r2SCAN+rVV10 run on pristine (0001) facet of α-phase Al2O3, surface Al atom (bonded to 3 O, and to C and Co of the adsorbate; 0.5 Å above the adsorbate-free surface's top heavy atom) beside intact adsorbed dicobalt hexacarbonyl tert-butylacetylene, θ = 0.73 nm⁻² (remark: a bond of the surface opens) finished: smallest bond length d(Al–O) = 1.70 Å, longest Al–O bond length = 1.85 Å, Al(surface)-C(adsorbate) bond distance = 2.16 Å, Al(surface)-Co(adsorbate) bond distance = 2.68 Å